DFT results

With ωB97M-V//ωB97X-D3(BJ), we obtain for the gas-phase ion-pair formation e⁻ + NtBu → tBu⁻ + N⁺ + e⁻ (parent molecule: tert-butylnitrene) (remark: not checked against measurements) a thermochemical threshold energy at 0 K of 17.77 eV.
With PBE0-D3(BJ)//ωB97X-D3(BJ), we obtain for the gas-phase dissociative electron attachment e⁻ + CF3 → CF2 + F⁻ (remark: not checked against measurements) a thermochemical threshold energy at 0 K of 0.64 eV.
With B2GP-PLYP-D3(BJ)//ωB97X-D3(BJ), we obtain for the gas-phase dissociative ionization e⁻ + AlCpCl → AlCp⁺ + Cl + 2 e⁻ (remark: not checked against measurements) a thermochemical threshold energy at 0 K of 10.30 eV.
With PBE0-D3(BJ)//ωB97X-D3(BJ), we obtain for dissociative electron capture by gaseous WF₃Cl to give WF₂Cl⁻ and atomic fluorine (remark: not checked against measurements; a ground state's spin is unsure) a thermochemical threshold energy at 0 K of 3.74 eV.
Calculations on Br-atom loss on electron ionization of gaseous WBr₄ (products: WBr₃⁺ + Br + 2 e⁻) with CCSD(T)//ωB97X-D3(BJ) (remark: not checked against measurements; a ground state's spin is unsure) yield a thermochemical threshold energy at 0 K of 11.17 eV.
Calculations on O-atom loss on electron ionization of gaseous WOCl₄(OH₂) (products: WCl₄(OH₂)⁺ + O + 2 e⁻) with PBE0-D3(BJ)//ωB97X-D3(BJ) (remark: not checked against measurements) yield a thermochemical threshold energy at 0 K of 13.48 eV.
Calculations on the gas-phase dissociative electron attachment e⁻ + Ti(NEt2)2 → Ti(NEt2)⁻ + NEt2 with B2GP-PLYP-D3(BJ)//ωB97X-D3(BJ) (remark: not checked against measurements) yield a thermochemical threshold energy at 0 K of 2.99 eV.
Calculations on the gas-phase dissociative electron attachment e⁻ + SnF4(OH2) → SnF3(OH2) + F⁻ with PBE0-D3(BJ)//ωB97X-D3(BJ) (remark: not checked against measurements) yield a thermochemical threshold energy at 0 K of 1.32 eV.
Calculations on the gas-phase dissociative electron attachment e⁻ + GeHMe2 → GeMe2 + H⁻ with PBE0-D3(BJ)//ωB97X-D3(BJ) (remark: not checked against measurements; a structure keeps a stray imaginary mode) yield a thermochemical threshold energy at 0 K of 1.72 eV.
Calculations on the gas-phase dissociative ionization e⁻ + BMe2(OMe) → BMe2 + OCH3⁺ (rearranged) + 2 e⁻ with r²SCAN-D4//ωB97X-D3(BJ) (remark: not checked against measurements) yield a thermochemical threshold energy at 0 K of 12.91 eV.
With B2GP-PLYP-D3(BJ)//ωB97X-D3(BJ), we obtain for the gas-phase dissociative ionization e⁻ + WOCl4(NCMe) → WOCl3(NCMe) + Cl⁺ + 2 e⁻ (NCMe: acetonitrile) (remark: not checked against measurements) a thermochemical threshold energy at 0 K of 15.55 eV.
Calculations on dissociative electron capture by gaseous InHI to give InI⁻ and atomic hydrogen with ωB97M-V//ωB97X-D3(BJ) (remark: not checked against measurements) yield a thermochemical threshold energy at 0 K of 0.23 eV.
With B2GP-PLYP-D3(BJ)//ωB97X-D3(BJ), we obtain for the gas-phase dissociative electron attachment e⁻ + Ta(OMe)3 → Ta(OMe)2 + OCH3⁻ (remark: not checked against measurements; a ground state's spin is unsure) a thermochemical threshold energy at 0 K of 3.37 eV.
Calculations on the gas-phase dissociative ionization e⁻ + CrOCl2 → CrCl2⁺ + O + 2 e⁻ with r²SCAN-D4//ωB97X-D3(BJ) (remark: not checked against measurements) yield a thermochemical threshold energy at 0 K of 14.58 eV.
With ωB97M-V//ωB97X-D3(BJ), we obtain for ion-pair production in the gas phase (e + CHFClI → CHFCl⁺ + I⁻ + e) (remark: not checked against measurements) a thermochemical threshold energy at 0 K of 7.41 eV.
With ωB97M-V//ωB97X-D3(BJ), we obtain for the gas-phase ion-pair formation e⁻ + Hguan → CH3CHNHC(N(CH3)2)NCH(CH3)2⁺ + CH3⁻ + e⁻ (parent molecule: N,N'-diisopropyl-N'',N''-dimethylguanidine) (remark: not checked against measurements) a thermochemical threshold energy at 0 K of 8.91 eV.
Calculations on the electron-induced loss of a singly charged chlorine cation from gas-phase WSCl leaving neutral WS and 2 free electrons with ωB97M-V//ωB97X-D3(BJ) (remark: not checked against measurements; a ground state's spin is unsure) yield a thermochemical threshold energy at 0 K of 17.63 eV.
With PBE0-D3(BJ)//ωB97X-D3(BJ), we obtain for dissociative electron capture by gaseous MoSF₄ to give MoF₄⁻ and atomic sulfur (remark: not checked against measurements) a thermochemical threshold energy at 0 K of 1.32 eV.
With B2GP-PLYP-D3(BJ)//ωB97X-D3(BJ), we obtain for the gas-phase dissociative ionization e⁻ + Ru(O)H → RuH⁺ + O + 2 e⁻ (remark: not checked against measurements; a ground state's spin is unsure) a thermochemical threshold energy at 0 K of 13.30 eV.
Calculations on the gas-phase dissociative ionization e⁻ + imidazole → C3H3N2 (SMILES C1=CN=C[N]1) + H⁺ + 2 e⁻ with B2GP-PLYP-D3(BJ)//ωB97X-D3(BJ) (remark: this method's mean absolute error is over its lab check's limit) yield a thermochemical threshold energy at 0 K of 17.66 eV.
Calculations on the gas-phase dissociative electron attachment e⁻ + SiH2MeCl → SiH2Me⁻ + Cl with B2GP-PLYP-D3(BJ)//ωB97X-D3(BJ) (remark: not checked against measurements) yield a thermochemical threshold energy at 0 K of 3.75 eV.
Calculations on the gas-phase dissociative electron attachment e⁻ + SiF3(NHMe) → SiF2(NHMe) + F⁻ with ωB97M-V//ωB97X-D3(BJ) (remark: not checked against measurements) yield a thermochemical threshold energy at 0 K of 3.70 eV.
Calculations on the gas-phase dissociative electron attachment e⁻ + HfCp(OH)2 → HfCp(OH)⁻ + OH with B2GP-PLYP-D3(BJ)//ωB97X-D3(BJ) (remark: not checked against measurements; spin-contaminated) yield a thermochemical threshold energy at 0 K of 5.35 eV.
Calculations on dissociative ionization of gaseous Rh(SiH₃)(CO)₄ to Rh(SiH₃)(CO)₃⁺ + CO + 2e⁻ by electron impact with r²SCAN-D4//ωB97X-D3(BJ) (remark: not checked against measurements) yield a thermochemical threshold energy at 0 K of 9.30 eV.
Calculations on the gas-phase dissociative electron attachment e⁻ + SiMe(NC4H8) → SiMe + NC4H8⁻ (ligand: pyrrolidino) with PBE0-D3(BJ)//ωB97X-D3(BJ) (remark: not checked against measurements) yield a thermochemical threshold energy at 0 K of 3.41 eV.
Calculations on the gas-phase dissociative ionization e⁻ + ZnH(OiPr) → ZnH⁺ + OiPr + 2 e⁻ with ωB97M-V//ωB97X-D3(BJ) (remark: not checked against measurements) yield a thermochemical threshold energy at 0 K of 11.58 eV.
Calculations on the gas-phase ion-pair formation e⁻ + AlF3(OMe2) → AlF2(OMe2)⁺ + F⁻ + e⁻ with ωB97M-V//ωB97X-D3(BJ) (remark: not checked against measurements) yield a thermochemical threshold energy at 0 K of 9.75 eV.
With B2GP-PLYP-D3(BJ)//ωB97X-D3(BJ), we obtain for the gas-phase dissociative electron attachment e⁻ + Hf(NMe2)2(OiPr) → Hf(NMe2)(OiPr) + NMe2⁻ (remark: not checked against measurements) a thermochemical threshold energy at 0 K of 3.29 eV.
With B2GP-PLYP-D3(BJ)//ωB97X-D3(BJ), we obtain for the gas-phase dissociative ionization e⁻ + HfF(NMe2) → Hf(NMe2) + F⁺ + 2 e⁻ (remark: not checked against measurements) a thermochemical threshold energy at 0 K of 24.23 eV.
Calculations on the gas-phase dissociative ionization e⁻ + InMe(vinyl) → InMe⁺ + C2H3 + 2 e⁻ with B2GP-PLYP-D3(BJ)//ωB97X-D3(BJ) (remark: not checked against measurements) yield a thermochemical threshold energy at 0 K of 8.74 eV.
With PBE0-D3(BJ)//ωB97X-D3(BJ), we obtain for dissociative electron capture by gaseous MoF(OH) to give Mo(OH)⁻ and atomic fluorine (remark: not checked against measurements) a thermochemical threshold energy at 0 K of 4.76 eV.
With ωB97M-V//ωB97X-D3(BJ), we obtain for the gas-phase dissociative electron attachment e⁻ + GeHMeCl → GeHMe⁻ + Cl (remark: not checked against measurements) a thermochemical threshold energy at 0 K of 2.36 eV.